Computed values

BaSrPtZn in R3m, (11-20) facet, slab thickness = 4.4 Å | DFT (r2SCAN) | surface energy σ 0.51 J/m2
Pt5Cu in C2/m, (110) facet, slab thickness = 8.0 Å | WC (remark: doubtful: it includes the strain energy of another functional's geometry) | surface energy σ 2.36 J/m2
FeSO4 (ferrous sulfate) in Pmn21, (100) facet, slab thickness = 5.9 Å | hybrid DFT (HSE06) (remark: not the ground state) | surface energy σ 0.34 J/m2
Co2ZnAl3 in P4/mmm, (110) facet, slab thickness = 8.1 Å | HSEsol (remark: doubtful: it includes the strain energy of another functional's geometry) | surface energy σ 1.56 J/m2
FrSnAs in P63mc, (10-10) surface, 14.6 Å film | DFT-PBEsol | surface energy σ 0.42 J/m2
BaMgGaSn2 in I-4m2, (100) facet, slab thickness = 7.0 Å | DFT (r2SCAN) | surface energy σ 0.62 J/m2
Pd4Ag in Immm, (001) facet, slab thickness = 13.8 Å | DFT (r2SCAN) | surface energy σ 1.82 J/m2
HfMoAs in P-62m, (10-10) facet, slab thickness = 6.1 Å | DFT (r2SCAN) | surface energy σ 2.09 J/m2
Ba8AuIn2 in C2/m, (001) facet, slab thickness = 7.6 Å | hybrid DFT (HSE06) (remark: doubtful: it includes the strain energy of another functional's geometry) | surface energy σ 0.46 J/m2
MgLaRhGe2 in I-4m2, (100) facet, slab thickness = 8.3 Å | r2SCAN+SOC (remark: doubtful: it includes the strain energy of another functional's geometry) | surface energy σ 1.30 J/m2
Pb3SSeTe in C2/m, (100) surface, 13.0 Å film | optB86b-vdW (remark: doubtful: it includes the strain energy of another functional's geometry) | surface energy σ 0.49 J/m2
LaZnSi in P63/mmc, (11-20) facet, slab thickness = 8.3 Å | SevenNet-l3i5 (machine-learned potential) | surface energy σ 1.05 J/m2
double perovskite lanthanum zinc titanate, (010) facet, slab thickness = 11.2 Å | BEEF-vdW (remark: doubtful: it includes the strain energy of another functional's geometry) | surface energy σ 0.97 J/m2
ramsdellite titanium dioxide, (100) facet, slab thickness = 9.4 Å | MACE-MPA-0 (machine-learned potential) | surface energy σ 0.33 J/m2; vs experimental value: TiO2 (rutile, P42/mnm): mean surface energy = 2.2 J/m² (surface enthalpy)
LiO2 in Pbca, (001) surface, 3.7 Å film | DFT (r2SCAN) | surface energy σ 0.37 J/m2
Sr3GeO in Pnma, (001) surface, 7.1 Å film | PBEsol+D3 (remark: doubtful: it includes the strain energy of another functional's geometry) | surface energy σ 0.93 J/m2
TaNbGe4 in C2/m, (100) facet, slab thickness = 8.5 Å | PET-OMat-S (machine-learned potential) | surface energy σ 1.24 J/m2
Zn4Al3 in P63/m, (0001) surface, 11.5 Å film | hybrid DFT (HSE06) (remark: doubtful: it includes the strain energy of another functional's geometry) | surface energy σ 0.55 J/m2
RhSbS in P213, (001) facet, slab thickness = 6.0 Å | hybrid DFT (HSE06) | surface energy σ 1.00 J/m2
BaIrGa2 in R-3m, (11-20) facet, slab thickness = 6.4 Å | DFT-PBEsol | surface energy σ 1.08 J/m2
Y2ScN3 in P-3m1, (11-20) facet, slab thickness = 6.7 Å | DFT (r2SCAN) | surface energy σ 2.21 J/m2
MnCo3Ga2 in Cmmm, (010) facet, slab thickness = 5.9 Å | DFT (r2SCAN) (remark: doubtful) | surface energy σ 1.40 J/m2
KBiTe2 in R-3m, (11-20) facet, slab thickness = 4.5 Å | MACE-MPA-0 (machine-learned potential) | surface energy σ 0.21 J/m2
Hf3Si in Pm-3m, (111) facet, slab thickness = 7.3 Å | DFT (r2SCAN) | surface energy σ 1.75 J/m2